Simulation summary

| Formula | Case | Method | Remark | Bond dissociation energy at 0 K [eV] |
|---|---|---|---|---|
| the gas-phase dissociation ZrCl4(SMe2) → ZrCl3(SMe2) + Cl | - | PBE0-D3(BJ)//ωB97X-D3(BJ) | not checked against measurements | 4.66 |
| gas-phase dissociation Me2O → CH2OMe + H | parent molecule: dimethyl ether | ωB97M-V//ωB97X-D3(BJ) | not checked against measurements | 4.05 |